PET-OMat-S (machine-learned potential) gives cubic Lu3GaC (#221) a lowest optical-branch frequency at the BZ center (negative for an imaginary mode) of 72.97 cm^-1.

DFT (PBEsol) predicts that orthorhombic Sn3N4 (tin(IV) nitride) (#62) has a lowest optical-branch frequency at the BZ center (negative for an imaginary mode) of -76.99 cm^-1.

MACE-MPA-0 (machine-learned potential) predicts that tetragonal Sc2NiAl (#123) (same cell size and shape as Sc2NiIn) has a lowest optical-branch frequency at the BZ center (negative for an imaginary mode) of 105.3 cm^-1.

hybrid DFT (HSE06) predicts that cubic La3YO (#221) (at 1.5 GPa) has a lowest optical-branch frequency at the BZ center (negative for an imaginary mode) of 94.32 cm^-1.

DFT (PBEsol) predicts that monoclinic Ag2Na3H5 (#12) has a lowest optical-branch frequency at the BZ center (negative for an imaginary mode) of -494.0 cm^-1, an average electronic part of the relative permittivity of 4.979 and a n_∞ (orientational average) of 2.231.

DFT (PBEsol) predicts that cubic Ba2LuPO6 (#225) has a lowest optical-branch frequency at the BZ center (negative for an imaginary mode) of 136.2 cm^-1.

HSE06+D3 gives AsSI (P21/m) a lowest optical-branch frequency at the BZ center (negative for an imaginary mode) of -78.68 cm^-1.

rVV10 predicts that orthorhombic CH3Cl (#36) (at 1.5 GPa) has a lowest optical-branch frequency at the BZ center (negative for an imaginary mode) of 97.26 cm^-1.

MACE-MPA-0 (machine-learned potential) gives WMo3C4 (Pmm2) a lowest optical-branch frequency at the BZ center (negative for an imaginary mode) of 134.8 cm^-1.

hybrid DFT (HSE06) gives rhombohedral TiMo4 (#166) (same cell size and shape as CrMo4) a lowest optical-branch frequency at the BZ center (negative for an imaginary mode) of 227.8 cm^-1.

MACE-MPA-0 (machine-learned potential) gives cubic TiPdPtGa (#216) a lowest optical-branch frequency at the BZ center (negative for an imaginary mode) of 76.30 cm^-1.

PET-OMAD-S (machine-learned potential) predicts that hexagonal LiCdP (#186) has a lowest optical-branch frequency at the BZ center (negative for an imaginary mode) of 64.01 cm^-1.

PET-OMAD-S (machine-learned potential) predicts that hexagonal ZrTi2N3 (#187) has a lowest optical-branch frequency at the BZ center (negative for an imaginary mode) of 83.36 cm^-1.

hybrid DFT (HSE06) gives V2Ir3Ga (P4/mmm) a lowest optical-branch frequency at the BZ center (negative for an imaginary mode) of 67.45 cm^-1.

DFT (r2SCAN) predicts that C15 LaRu2 (#227) has a lowest optical-branch frequency at the BZ center (negative for an imaginary mode) of -71.10 cm^-1.

PET-OMAD-S (machine-learned potential) gives Ca4PbTe5 (I4/mmm) (+3.6% shear strain between [100] and [001]) a lowest optical-branch frequency at the BZ center (negative for an imaginary mode) of 24.72 cm^-1.